Formula; observed; Theory; Formation energy from the elements [eV/atom]
tetragonal GeO2; formation enthalpy -580.2 kJ/mol (crII, 298.15 K); r2SCAN; -1.86